DFT results

pristine Pt(111), ordered monolayer of the carboxylic acid C7HF5O2 (R-COOH → RCOO* + ½ H2, R = pentafluorophenyl), 4.28 molecules/nm², 2 per cell
functional: BEEF-vdW on rev-vdW-DF2 geometries
remark: not checked against measurements
reaction energy per molecule (from the uncoated surface and the gas, negative if favourable): -0.40 eV
work function of the uncoated surface: 5.92 eV

pristine Ag(111), ordered monolayer of the thiol C7H8S (R-SH → RS* + ½ H2, R = benzyl), 3.97 molecules/nm², 2 per cell
functional: BEEF-vdW on rev-vdW-DF2 geometries
remark: not checked against measurements; without the metal adatoms that real thiolates bind
reaction energy per molecule (from the uncoated surface and the gas, negative if favourable): -0.70 eV